First-principles data

F1 Mn1 O3 Sr2 (No. 129) by GGA-PBEsol (remark: not the ground state) -> elastic stiffness constant C13 78.85 GPa, elastic stiffness constant C33 173.0 GPa, elastic stiffness constant C44 37.63 GPa, largest atomic spin magnetic moment 3.217 μB, Poisson's ratio (Hill) 0.311, longitudinal wave speed cL in a polycrystal 5.860 km/s
germanium disulfide (No. 7), B substituting for Ge (BGe) (site 5 of 6), 1 of 12 replaced by HSE06 (remark: doubtful: it includes the strain energy of another functional's geometry) -> ΔE_sub 1.29 eV
Ag1 Co1 Hf4 (No. 123) by GGA-PBEsol -> cell parameter a 3.155 Å, c 11.14 Å, crystallographic density Dx 13.19 g/cm3, average nearest-neighbor distance 2.847 Å, smallest interatomic separation 2.719 Å
Ag2 Si2 Yb1 (No. 139) by HSE06 -> near-Fermi-level density of states (DOS, window half-width ≈ 0.4 eV) 0.275 states/eV per atom
Nb1 S5 Te1 W2 (No. 8), atomically thin sheet, N = 2 layers by HSE06+D3(BJ) -> near-Fermi-level density of states (DOS, window half-width ≈ 0.2 eV) 0.244 states/eV per atom
chromium monogermanide (No. 191) by HSE06 -> near-Fermi-level density of states (DOS, window half-width ≈ 0.2 eV) 0.415 states/eV per atom
B2 MnPd, Pt substituting for Pd (PtPd), 1 of 16 replaced by HSE06 -> near-Fermi-level density of states (DOS, window half-width ≈ 0.4 eV) 0.359 states/eV per atom, total magnetic moment per cell 0.000 μB, largest atomic spin magnetic moment 4.412 μB
gallium diiodide(100) surface (No. 5), film thickness 20.6 Å by HSE12s -> calculated direct gap Eg,dir 3.376 eV
Au1 La3 Zn2, (110) thin film, ca. 8 Å thick, outermost gold exchanged for silver by HSE06 -> calculated bandgap 0.00 eV
InGa2Te4 (I-4), neutral Te vacancy, 35-atom cell by GGA-PBEsol -> near-Fermi-level density of states (DOS, window half-width ≈ 0.4 eV) 0.237 states/eV per atom
Co3 Rh3 Ru2 (No. 10) by r²SCAN -> mean nearest-neighbour (NN) distance of cobalt for a coordination number of 12 2.633 Å, mean nearest-neighbour (NN) distance of ruthenium for a coordination number of 12 2.639 Å
Bi2 O9 Si3 (No. 176), Hg substituting for Bi (HgBi), 1 of 4 replaced by MS0 -> calculated largest Eg near the Fermi energy 2.455 eV, calculated HOMO-LUMO energy gap ΔEHL 0.018 eV